Calculated properties

Ta3Cr2Mn (Cmmm, #65); RPA@r2SCAN; energy of mixing ΔE_mix (reference states: Cr5Mn and Ta5Mn, both in space group Cmmm): -108.6 meV atom⁻¹